Computed values

Calculations on an ordered monolayer of the carboxylic acid C11H5F17O2 (R-COOH → RCOO* + ½ H2, R = 1H,1H,2H,2H-perfluorodecyl) on bare Cu(110) substrate (3.72 molecules per nm², 2 per cell) with BEEF-vdW on rev-vdW-DF2 geometries (remark: not checked against measurements; a thicker slab binds a little more weakly) yield a SAM formation energy per molecule vs the unfunctionalized surface and gas-phase precursor (negative if exothermic) of -1.65 eV.
Calculations on an O atom (bonded to 3 In; 1.49 Å from the defect) at interstitial H (charge -1; as a hydroxyl; nearest metals In at 2.6 Å, In at 2.7 Å, Ga at 2.7 Å, In at 2.8 Å and In at 3.0 Å) in a-InGaZnO (In:Ga:Zn = 2:1:2) with r2SCAN meta-GGA (remark: such values missed their lab check; a learned potential made the glass; it may ionize in a larger cell; metals trap two of the electrons, and in HSE06 such forms are almost never as stable as charge +1; includes a lasting rearrangement of the glass; the sign means little, as η is near 1) yield a ¹⁷O C_Q of -2.97 MHz and an asymmetry parameter η of the electric field gradient tensor of 0.95.
Calculations on monoclinic (P21/c) HfO2 with Sc on 12.5% of the cation sites and W on 6.25% of the cation sites (stress-free, one quasi-random Hf26Sc4W2O64 cell) with HSE06 hybrid DFT yield a one third of the trace of the static dielectric tensor at fixed strain of 18.3, a smallest principal static relative permittivity, strain-clamped of 14.9, an intermediate principal value of the clamped static dielectric tensor of 18.8 and a largest principal static dielectric constant at fixed strain of 21.1.
Calculations on the reaction O-SiMe3* + Ta(NMe2)5 → O-Ta(NMe2)4* + SiMe3(NMe2) (inhibitor's displacement; following O-H* + SiMe3(NMe2) → O-SiMe3* + HNMe2; the grafted Si is bonded to one O of the surface) on α-cristobalite SiO2(101) surface with a single-silanol density of 4.9 nm⁻² (1.63 nm² cell) with RPBE//r2SCAN+rVV10 (remark: not checked against measurements; a lower path may exist; the saddle covers only part of the step) yield an energy barrier measured from the adsorbed state of 2.66 eV, an energy of the transition state above the separated reactants of 3.28 eV, a reverse activation barrier measured from the adsorbed final state of 2.24 eV and an energetic span of the reaction path, desorption included (largest rise from any state to a later one) of 3.28 eV.
With RPBE//rev-vdW-DF2, we obtain for RhCl(CO)2 adsorbate on RhSi(011) in the MnP structure type (axis setting b < a < c), Si-terminated and precovered with 12.6 H atoms per nm² (1.58 nm² cell) (remark: the same calculation in rev-vdW-DF2 missed its lab check on clean surfaces; the layer rearranges into a higher form than its reference, and a lower one may exist; it may split as it lands) a surface binding energy of the adsorbate, E_b (negative if bound) of -1.07 eV and a change in adsorption energy relative to the clean surface (positive = weaker binding) of 0.93 eV.
Calculations on Si on Y's site next to Si on Y's site in cubic Y2O3 (Ia-3) (charge +2, on the Y site with 6 O at 2.25 to 2.33 Å, atom: O with 1 Si at 1.69 Å and 3 Y at 2.43 to 2.54 Å, 1.7 Å from the defect) with r2SCAN ΔSCF (remark: such values missed their lab check) yield an O 1s core-level shift relative to the perfect crystal of 1.66 eV, an initial-state O 1s binding-energy shift with respect to the pristine crystal of 1.24 eV and a final-state relaxation contribution to the O 1s BE shift from the perfect-lattice value of 0.42 eV.
Calculations on a slab model of the tetragonal Hf0.5Zr0.5O2 (100) surface (P42/nmc, free-standing, 8 cation layers) (indexed on a 3.6 × 3.6 × 5.2 Å cell, Hf and Zr in alternate planes, with 3 HF taken up on each face per 37 Å² cell) with r2SCAN+rVV10 (remark: not checked against measurements; it may have no barrier to the lower form; sensitive to the arrangement of H; only metastable) yield a mean bond length of F bound to 1 cation (at the face with the higher vacuum level) of 1.96 Å, a mean Bader charge of F bound to 1 cation (at the face with the higher vacuum level) of -0.73 e, an average metal–fluorine bond distance for F bonded to 2 cations on the side with the higher vacuum level of 2.18 angstrom, a Bader charge averaged over F atoms bound to 2 cations on the face of higher vacuum level of -0.79 e, an average metal–oxygen bond distance for O bonded to 3 cations on the side with the higher vacuum level of 2.09 angstrom and a Bader charge averaged over O atoms bound to 3 cations on the face of higher vacuum level of -1.29 e.
Calculations on interstitial N in Ni2Al3 (P-3m1) (under 1 bar of N2, if no compound forms) with RPBE on rescaled r2SCAN geometries (remark: not checked against measurements; the lowest interstitial has a host atom off its site, which may take a high barrier to reach; in the undisturbed crystal it would dissolve less, bind to vacancies more strongly and perhaps move faster) yield a log10 of the equilibrium concentration of dissolved N in atoms per host atom at 100 °C of -17.8, a log10 of the equilibrium concentration of dissolved N in atoms per host atom at 400 °C of -11.5 and a log10 of the equilibrium concentration of dissolved N in atoms per host atom at 800 °C of -8.6.
With LAK on r2SCAN geometries, we obtain for an O atom (bonded to 2 In, 1 Ga and 1 Zn; to 2 In, 1 Ga and 2 Zn without the defect; 3.42 Å from the defect) at interstitial H (charge -1; as H on metal; nearest metals Zn at 1.6 Å, In at 1.9 Å, Zn at 2.4 Å, Zn at 2.5 Å and Ga at 2.9 Å) in amorphous In-Ga-Zn oxide (In:Ga:Zn = 2:1:3) (remark: such values missed their lab check; a learned potential made the glass; usually not the lowest form at this charge) a ¹⁷O C_Q of 2.48 MHz.
With r2SCAN ΔSCF on HSE06 geometries, we obtain for a Zr atom (bonded to 7 O at 2.01 to 2.60 Å; 3.0 Å from the defect's centre; 0.8 Å into the amorphous ZrO2 from the interface) at an O vacancy (charge 0; 2.8 Å into the amorphous ZrO2 from the interface) in a stack of amorphous SiO2 with an amorphous ZrO2 overlayer (remark: atoms' shifts narrowly missed their lab check; one small model of the interface; includes a wider rearrangement of the stack; atoms move off their sites) a Zr 3d binding energy shift with respect to the same atom without the defect of -1.78 eV.
Calculations on the ligand transfer F* + Hacac → acac* + HF, which hands acac to a top Al atom (originally bonded to 3 N and 3 F) on AlN(0001) with three F for every four top Al atoms (1.33 nm² cell) with r2SCAN+rVV10 (remark: the polar slab has an unscreened field) yield a ZPE correction to the activation energy from the adsorbed state of -0.06 eV, a ZPVE correction to the saddle-point energy relative to isolated reactants of -0.03 eV and a ZPE contribution to the adsorption energy of the unreacted adsorbed state of 0.03 eV.
Calculations on the reaction Ti(N(CH3)2)2Cl2* → Ti(CH3NCH2)(N(CH3)2)Cl2* + H* on Al-terminated Al3Ti(110) precovered with 2.9 CH3CH(CH2)CH3 per nm² (1.4 nm² cell) with harmonic transition-state theory on RPBE//rev-vdW-DF2 (remark: the layer rearranges into a higher form than its reference, and a lower one may exist; the search may have missed a lower arrangement of the layer; may be too fast, as any rise to the separated fragments isn't counted; the reactant is unbound in this method, so this means little) yield a log10(k_1/s⁻¹), forward step, T = 200 °C of 0.1, a log10(k_1/s⁻¹), forward step, T = 300 °C of 2.4 and a log10(k_1/s⁻¹), forward step, T = 400 °C of 4.0.